Bi3FO14Se5 (space group P21, no. 4), point defect v_O; r2SCAN, against HSE06's band edges; donor depth below E_c: 2.86 eV; distance of the deepest charge transition level from the closer band edge: 2.03 eV
Ag6HgSe6Si (space group Pmn21, no. 31); r2SCAN+rVV10; total magnetic moment per atom: 0.0 Bohr magnetons per atom